monoclinic MgAg₃Ga in No. 14
functional: r²SCAN
formation energy from the elements: -0.08 eV atom⁻¹

pyrochlore gadolinium zirconate
functional: Boltzmann equation in r²SCAN
mean fractional phonon linewidth at T = 300 K from r²SCAN Boltzmann transport calculations: 11.73 %

monoclinic Ni₂CuB in No. 12
functional: Meep, on r²SCAN
365 nm extinction ratio as a wire-grid polarizer: 21.1 dB
TM transmittance of the wire-grid polarizer at 365 nm: 64 %

tetragonal Sr₄Bi₂O in No. 107
functional: AMSET without the carriers' screening of phonons (r²SCAN's bands fitted to HSE06's, with spin-orbit coupling)
μh (AMSET, 600 K): 22 cm2/V·s
maximum p-type power factor at 600 K from AMSET: 5.4 μW/(cm K²)
thermoelectric power from AMSET for 10¹⁹ holes/cm³ at 600 K: 293 μV/K
maximum p-type thermoelectric figure of merit at 600 K (assumed κL): 0.25
second-best-axis μp at 600 K computed with AMSET: 30 cm2/V·s
1/τ_POP (holes, pure crystal, 600 K): 227.4 per ps

hexagonal ScHf in No. 187
functional: r²SCAN
spread of SC gap Δ(k) over the FS, r2SCAN: 71 %
clean-limit coherence length (r2SCAN): 101 nm
r2SCAN London penetration depth λL in the clean limit: 70 nm
λ⟨ω²⟩ (r2SCAN): 174 meV²
logarithmic moment ω_log of the Eliashberg spectral function at the r2SCAN level: 14.1 meV
Jd (clean limit): 20.1 MA/cm²

monoclinic LiSnTe₂ in No. 15
functional: r²SCAN
formation energy from the elements: -0.56 eV atom⁻¹

gadolinium aluminate perovskite
functional: r²SCAN
remark: without scattering by spins
κph,a (300 K, r2SCAN BTE): 8.60 W/(m·K)
κ_lat,b (300 K, BTE, r2SCAN): 10.01 W/(m·K)
lattice thermal conductivity along [001] at 300 K obtained by solving the BTE with r2SCAN force constants: 11.13 W/(m·K)
isotope-pure κph at T = 300 K, averaged over directions (BTE, r2SCAN): 9.99 W/(m·K)
κL along the highest-κ direction at 300 K (r2SCAN, BTE): 11.13 W/(m·K)

Sr2Cu3O5 in Immm
functional: r²SCAN+U
D_calc: 5.97 g/cm^3
ΔE vs. competing phases: 34 meV atom⁻¹

KZnPO4 in Pna21
functional: TASK
theoretical direct–fundamental bandgap difference (TASK): 0.00 eV

zinc-blende ZnTe, temperature: 300
functional: r²SCAN+rVV10
κL along the highest-κ direction at 300 K (r2SCAN, BTE): 20.56 W/(m·K)
isotope-pure κph at T = 300 K, averaged over directions (BTE, r2SCAN): 21.50 W/(m·K)
Γ_4ph/Γ_total of heat-carrying phonons at 300 K (r2SCAN, BTE): 26.8 %
Λ at κ_cum/κL = 0.5 (r2SCAN phonon BTE, 300 K): 457.7 nm
κph,a (300 K, r2SCAN BTE): 20.56 W/(m·K)
κ_lat,b (300 K, BTE, r2SCAN): 20.56 W/(m·K)
experimental value: thermal conductivity = 0.18 W/(cm K) (300 K, lattice part)

tetragonal Al₄SnSb₂Se in No. 121
functional: Boltzmann equation in r²SCAN+rVV10
wave-like tunneling fraction of the lattice thermal conductivity at 300 K from the Boltzmann transport equation with r2SCAN: 0.43 %
κL,max/κL,min at 300 K (r2SCAN, BTE): 1.17
lattice thermal conductivity along the least conductive direction at 300 K (BTE, r2SCAN): 18.25 W/(m·K)
mean fractional phonon linewidth at T = 300 K from r²SCAN Boltzmann transport calculations: 0.54 %
average lattice thermal conductivity at 300 K from the Boltzmann transport equation with r2SCAN: 20.32 W/(m·K)

orthorhombic Sc₄GeS₂ in No. 63
functional: GGA-PBEsol
phonon-limited resistivity along the most conductive direction at 300 K: 74.61 uOhm cm
resistivity anisotropy ρ_max/ρ_min: 1.70
resistivity due to phonon scattering at 77 K, calculated with Ziman's formula: 16.94 uOhm cm
relative temperature coefficient of the electron-phonon resistivity, d(ln ρ)/dT, at 300 K: 0.366 % per K
τ_Drude(300 K): 8.8 fs
unscreened plasma energy ħω_p calculated with the PBEsol functional: 2.34 eV